Computed values

Compound & Case & Method & Remark & Harmonic frequency ω of the band's lowest-frequency mode [cm⁻¹] & Harmonic wave number of the uppermost mode in the band [cm⁻¹] \\
\hline
hydroxyl-terminated α-Al2O3(0001) (15.3 μ-OH/nm²) & band of the C-C stretch of CH bonded to two C (mixed with the bend of CH bonded to two C; the highest in wavenumber of 3 such; 2 modes per cell) at the reacting site after the step O-H* + SiPh(OMe)3 → O-SiPh(OMe)2* + MeOH, 1.4 nm² cell & r2SCAN+rVV10 & such values missed their lab check in r2SCAN+rVV10; the product may have lower forms & 1602 & 1623 \\